Simulation summary

| Crystal | Case | Method | Remark | Result |
|---|---|---|---|---|
| amorphous InGaZnO4 | O atom (neighbours Ga at 1.87 Å (which has 4 O), In at 2.16 Å (5 O), Zn at 2.26 Å (5 O), In at 2.34 Å (5 O); 2.39 Å from the defect) at an O vacancy (charge +2; the missing O was bonded to 3 In and 1 Zn; nearest metals Zn at 1.7 Å, In at 2.2 Å, In at 2.3 Å, Ga at 3.1 Å and Ga at 3.3 Å), 1 eV broadening, energy scale calibrated to ZnO's measured peak | LAK with a full core hole on r2SCAN geometries | not checked against measurements; a learned potential made the glass; includes a lasting rearrangement of the glass | O K-edge absorption cross section at the 1st of 2 peaks 1.09 Mb; absolute height of the 2nd of 2 peaks in the oxygen K-edge absorption spectrum 0.95 Mb |
| α-cristobalite SiO2(101) with 4.9 single silanols per nm² | reaction O-Hf(C5H5)(NMe2)2* + H → O-Hf(C5H5)(NMe2)* + HNMe2 (ligand's removal by a hydrogen atom; following O-H* + HfCp(NMe2)3 → O-Hf(C5H5)(NMe2)2* + HNMe2; the grafted Hf is bonded to one O of the surface), 1.63 nm² cell | rev-vdW-DF2//r2SCAN+rVV10 | not checked against measurements; other bonds change too | E_a,rev (from adsorbed products) 1.05 eV; overall kinetic barrier for reaction and desorption (largest cumulative climb between any state and a later one) 1.04 eV |